Computed values

gas-phase dissociative ionization e⁻ + InPhCl2 → InCl2 + Ph⁺ + 2 e⁻ | ωB97M-V//ωB97X-D3(BJ) (remark: not checked against measurements) | thermodynamic threshold energy at 0 K: 11.22 eV
baddeleyite (zirconium oxide), aluminum replacing zirconium (AlZr) | DD-RSH-CAM | distance between Al and its nearest neighbor O in the +1 charge state: 1.82 angstrom | Al off-site displacement, q = +1: 0.47 angstrom | distance between Al and its nearest neighbor O in the -1 charge state: 1.86 angstrom | Al off-site displacement, q = -1: 0.25 angstrom